{"compound": "Hf4Ti4C5", "space_group": "C2/m", "method": "WC", "remark": "doubtful: it includes the strain energy of another functional's geometry", "energy of mixing ΔE_mix (reference states: Hf8C5 and Ti8C5, both in space group R-3m) [meV atom⁻¹]": 34.70}